DFT results

## monoclinic SnCdPb₃Te₅ (space group Cm, No. 8), (010) face, 6.7 Å thin film
hybrid DFT (HSE06) results
calculated minimum direct band gap: 0.911 eV

## RbO4Br (space group Pnma)
N12-SX results
calculated minimum direct band gap: 5.945 eV

## triclinic Pb₇S₅Se₂ (space group P1̄, No. 2), (100) face, 8.2 Å thin film
DFT (r2SCAN) results
calculated minimum direct band gap: 1.470 eV

## SrLaAsS (space group R3m), (11-20) surface, 6.5 Å film
hybrid DFT (HSE06) results
calculated minimum direct band gap: 0.983 eV